YPdNiIn(110) surface [F-43m], 4.6 Å film / r2SCAN / average distance from each atom to its closest neighbor 2.627 angstrom / slab thickness between the outermost nuclei 2.673 angstrom / closest atom–atom distance 2.545 angstrom
Ir₃Ni(110) surface [P4/mmm], 7.6 Å film / r2SCAN / average distance from each atom to its closest neighbor 2.544 angstrom / slab thickness between the outermost nuclei 5.601 angstrom / closest atom–atom distance 2.517 angstrom
Zr4CuAs [P4/mcc], (101) surface, 8.3 Å film / r2SCAN / average distance from each atom to its closest neighbor 2.712 angstrom / slab thickness between the outermost nuclei 6.904 angstrom / closest atom–atom distance 2.590 angstrom
UPb2 [Cmmm], (100) surface, 4.5 Å film / PBEsol / average distance from each atom to its closest neighbor 2.936 angstrom / slab thickness between the outermost nuclei 3.267 angstrom / closest atom–atom distance 2.387 angstrom
YTi₂Rh₃(101) surface [P4/mmm], 8.8 Å film / r2SCAN / average distance from each atom to its closest neighbor 2.578 angstrom / slab thickness between the outermost nuclei 7.564 angstrom / closest atom–atom distance 2.408 angstrom
HfRh₆Al₅(010) surface [Cmmm], 12.6 Å film / r2SCAN / average distance from each atom to its closest neighbor 2.568 angstrom / slab thickness between the outermost nuclei 10.83 angstrom / closest atom–atom distance 2.528 angstrom
ScZr₃Ru₄(10-10) surface [R-3m], 5.3 Å film / r2SCAN / average distance from each atom to its closest neighbor 2.580 angstrom / slab thickness between the outermost nuclei 3.776 angstrom / closest atom–atom distance 2.529 angstrom
Fr₂Ni₃Te₄(110) surface [Fmmm], 11.4 Å film / r2SCAN / average distance from each atom to its closest neighbor 2.768 angstrom / slab thickness between the outermost nuclei 10.09 angstrom / closest atom–atom distance 2.315 angstrom
ScIrGa2 [Cmcm], (110) surface, 7.7 Å film / r2SCAN / average distance from each atom to its closest neighbor 2.522 angstrom / slab thickness between the outermost nuclei 6.374 angstrom / closest atom–atom distance 2.482 angstrom
Cs₃Ag₂Cl₃Br₂(100) surface [I4/mmm], 10.2 Å film / HSE06 / average distance from each atom to its closest neighbor 2.956 angstrom / slab thickness between the outermost nuclei 8.539 angstrom / closest atom–atom distance 2.535 angstrom
Be2Y2SiO7 [P-421m], (100) surface, 7.3 Å film / HSE06 / average distance from each atom to its closest neighbor 1.681 angstrom / slab thickness between the outermost nuclei 6.030 angstrom / closest atom–atom distance 1.495 angstrom
Cu₃Al₂(10-11) surface [R-3m], 7.0 Å film / r2SCAN / average distance from each atom to its closest neighbor 2.485 angstrom / slab thickness between the outermost nuclei 5.963 angstrom / closest atom–atom distance 2.444 angstrom
FeTi2Si2 [P4/mbm], (100) surface, 6.0 Å film / r2SCAN (remark: doubtful) / average distance from each atom to its closest neighbor 2.462 angstrom / slab thickness between the outermost nuclei 5.129 angstrom / closest atom–atom distance 2.399 angstrom
RbLiZnO₂(110) surface [C2/m], 12.7 Å film / HSE06 / average distance from each atom to its closest neighbor 2.042 angstrom / slab thickness between the outermost nuclei 12.73 angstrom / closest atom–atom distance 1.739 angstrom
BaInTeO₆(11-20) surface [P312], 10.9 Å film / r2SCAN / average distance from each atom to its closest neighbor 2.005 angstrom / slab thickness between the outermost nuclei 10.30 angstrom / closest atom–atom distance 1.821 angstrom
Li₂TlAsI₆(11-20) surface [R-3], 10.8 Å film / HSE06 / average distance from each atom to its closest neighbor 2.849 angstrom / slab thickness between the outermost nuclei 10.19 angstrom / closest atom–atom distance 2.627 angstrom
beta-BiFeO₃(100) surface [Pnma], 5.5 Å film / HSE06 (remark: not the ground state) / average distance from each atom to its closest neighbor 1.974 angstrom / slab thickness between the outermost nuclei 4.607 angstrom / closest atom–atom distance 1.862 angstrom
NiZn₂Al₆(10-10) surface [P-62m], 11.9 Å film / r2SCAN / average distance from each atom to its closest neighbor 2.509 angstrom / slab thickness between the outermost nuclei 10.30 angstrom / closest atom–atom distance 2.418 angstrom
Zr₄Ag₃(100) surface [I4/mmm], 8.4 Å film / r2SCAN / average distance from each atom to its closest neighbor 2.933 angstrom / slab thickness between the outermost nuclei 7.081 angstrom / closest atom–atom distance 2.858 angstrom
Hf₂TiSe₄Te₂ [C2/m], atomically thin sheet, 1 layer / r2SCAN+D3(BJ) / average distance from each atom to its closest neighbor 2.658 angstrom / thickness between the outermost atoms 3.643 angstrom / lattice parameter a 3.758 angstrom / lattice parameter b 19.55 angstrom
Ti₂Pt₂GaSb(110) surface [I-42d], 6.4 Å film / r2SCAN / average distance from each atom to its closest neighbor 2.547 angstrom / slab thickness between the outermost nuclei 4.816 angstrom / closest atom–atom distance 2.499 angstrom
Al5P2AsSb2 [R3m], (11-20) surface, 8.2 Å film / HSE06 / average distance from each atom to its closest neighbor 2.440 angstrom / slab thickness between the outermost nuclei 7.306 angstrom / closest atom–atom distance 2.315 angstrom
Cs₂MoO₂S₂(001) surface [C2/c], 13.1 Å film / HSE06 / average distance from each atom to its closest neighbor 2.262 angstrom / slab thickness between the outermost nuclei 12.29 angstrom / closest atom–atom distance 1.731 angstrom
double perovskite LiLa₂ReO₆(010) surface, 11.3 Å film / r2SCAN / average distance from each atom to its closest neighbor 2.004 angstrom / slab thickness between the outermost nuclei 10.61 angstrom / closest atom–atom distance 1.747 angstrom
Ir₃Co₄Pt(110) surface [P4mm], 3.7 Å film / r2SCAN / average distance from each atom to its closest neighbor 2.457 angstrom / slab thickness between the outermost nuclei 2.021 angstrom / closest atom–atom distance 2.343 angstrom
ScNiAlN(100) surface [P4/nmm], 8.3 Å film / r2SCAN / average distance from each atom to its closest neighbor 2.065 angstrom / slab thickness between the outermost nuclei 7.325 angstrom / closest atom–atom distance 1.861 angstrom
ZrFe₄Si₂(001) surface [P4₂/mnm], 7.3 Å film / r2SCAN / average distance from each atom to its closest neighbor 2.417 angstrom / slab thickness between the outermost nuclei 5.917 angstrom / closest atom–atom distance 2.335 angstrom
In₅N₂P₃(010) surface [Cm], 7.8 Å film / r2SCAN / average distance from each atom to its closest neighbor 2.239 angstrom / slab thickness between the outermost nuclei 6.825 angstrom / closest atom–atom distance 2.076 angstrom
V₂Fe₃Al(110) surface [P4/mmm], 8.0 Å film / PBEsol / average distance from each atom to its closest neighbor 2.347 angstrom / slab thickness between the outermost nuclei 6.387 angstrom / closest atom–atom distance 2.236 angstrom
Rb2NiSb2 [Cmcm], (100) surface, 7.3 Å film / r2SCAN / average distance from each atom to its closest neighbor 2.887 angstrom / slab thickness between the outermost nuclei 5.301 angstrom / closest atom–atom distance 2.505 angstrom
Ti₂RuNi₂Al₅(110) surface [P4/mmm], 6.2 Å film / r2SCAN / average distance from each atom to its closest neighbor 2.539 angstrom / slab thickness between the outermost nuclei 4.291 angstrom / closest atom–atom distance 2.362 angstrom
TiPdNiGa [F-43m], (110) surface, 4.2 Å film / r2SCAN / average distance from each atom to its closest neighbor 2.430 angstrom / slab thickness between the outermost nuclei 2.349 angstrom / closest atom–atom distance 2.339 angstrom